r2SCAN+rVV10 gives FePd₂Se₆ [#12] a volume of 21 Å³/atom.